DFT results

r2SCAN+U gives Ca3WO6 [R3] a density of 4.98 g/cm³ and an energy above competing phases of 30 meV/atom.